DFT results

antiperovskite Mn3CuN by r2SCAN -> ρ_calc 6.60 g cm⁻³, E_coh 4.00 eV/atom, D(EF) 0.288 per eV per atom
monoclinic AlPO4 in P2_1 by G0W0@r²SCAN -> min. Eg^dir (G0W0, r2SCAN start) 9.58 eV, r2SCAN-based G0W0 direct–fundamental gap difference 0.00 eV
NaCu2VO4 in I-42m, (001) surface by r²SCAN+U+rVV10 -> γ_surf 0.7 J/m2
Ba3IrO6 in P63/mmc by r2SCAN -> volume 18 Å^3/atom